At the r²SCAN level, SrCu2SiO4 (I-42m) shows a density of 5.35 g/cm³, a ΔE vs. competing phases of 171 meV per atom and an E_coh per atom of 5.27 eV per atom. According to r²SCAN, Pd3PtSb4 (P63/mmc) has a density of 10.04 g/cm³, a ΔE vs. competing phases of 46 meV per atom, an E_coh per atom of 3.95 eV per atom and a DOS at the Fermi level of 0.43 per eV per atom.